Simulation summary

## W substituting for Si at the (011) twin boundary in MnP-type NiSi, 1.51 solute atoms per nm²
RPBE results
remark: not checked against measurements
segregation energy at the most favourable site relative to the corresponding bulk NiSi site, negative if bound: -0.05 eV